Computed values

With r²SCAN, we obtain for cadmium indium tin oxide (Cd2In3Sn3O12) (space group #146) a net spin moment of 0.00 Bohr magnetons per atom.
Calculations on hafnium tantalum aluminum carbide (Hf4Ta2AlC5) (space group #164) with r²SCAN yield a net spin moment of 0.00 Bohr magnetons per atom.